Simulation summary

Q: What does DFT-r2SCAN give for intermetallic Pt2Cu3Au3 in No. 10 (ordered, space group P2/m, 53% unlike pairs)?
A: The density of states within about 0.2 eV of the Fermi level is 0.378 states/eV per atom and the energy relative to the P2/m order with 67% unlike pairs is 48.03 meV/atom.

Task: estimate the r²SCAN+rVV10 result for the potassium titanium nitride K2TiN2 in No. 164.
Answer: density of states within about 0.2 eV of the Fermi level 0.450 states/eV per atom

Task: estimate the PBEsol+SOC result for Li2TaO3 in Immm.
Answer: density of states within about 0.2 eV of the Fermi level 0.193 states/eV per atom

Task: estimate the DFT (LDA) result for the scandium ruthenium carbide Sc2Ru6C in No. 225.
Answer: density of states within about 0.2 eV of the Fermi level 1.364 states/eV per atom